DFT results

At the HISS+SOC level, MgHg4Se4Te (I-4m2) shows a volume of 29.1 Å³/atom.

According to r2SCAN0, LaYO3 (P3m1) (superlattice, 1/1 stacking) has a calculated band gap of 6.56 eV.

According to HSEsol, GaIn4As3P2 (R3m) has a volume of 25.5 Å³/atom.

At the PET-MAD-S 1.6 (machine-learned potential) level, RbNaS (F-43m) (remark: without LO-TO splitting) shows a highest zone-center phonon frequency of 173 cm-1.